Simulation summary

crystal  system  theory  remark  solute binding energy relative to a substitutional site in bulk NiAl, negative if bound [eV]
S in place of Al at the Σ = 7 (321) symmetric tilt grain boundary (tilt axis [1̄11]) in CsCl-type NiAl  Al substitutional site, 2.1 Å off the boundary plane, 1 solute/0.92 nm²  r2SCAN meta-GGA  not checked against measurements  -0.80